DFT results

intermetallic SrCa5Mg4 (P4/mmm)
functional: vdW-DF3-opt1
electronic density of states near the Fermi level (within about 0.2 eV): 1.045 states/eV per atom